We ran r²SCAN on tetragonal In₃Pd₄Ti (space group #123) and found that its DOS(EF) is 0.56 per eV per atom.
We ran r²SCAN shifted to the HSE06 gap on tetragonal IrBa₂H₅ (space group #107) and found that its long-wavelength refractive index is 2.76, its ε_inf is 7.64, its refractive index at a wavelength of 589 nm is 2.22, its Δn (long-wavelength limit) is 0.378, its birefringence value (Δn) at λ = 589 nm is 0.494 and its absorption threshold for vertical transitions at α = 1 μm⁻¹ is 0.80 eV.
We ran r²SCAN on Mg2NiSn2 (space group I41/amd) and found that its unscreened Drude plasma energy is 5.68 eV, its lowest unscreened intraband plasma energy over electric-field directions is 4.01 eV, its lowest-energy plasmon is 13.83 eV, its localised surface plasmon Q factor (−ε1/ε2) for 633 nm light is 0.83, its total solar absorptance of an opaque surface is 28 % and its luminous transmittance of a 10 nm thick film is 31 %.
When Ca2Ag3Zn2 (space group C2/m) is calculated with r²SCAN, the width of the hyperbolic frequency range is 0.00 eV and the mean ε2 over 800–2500 nm (interband only, no Drude term) is 41.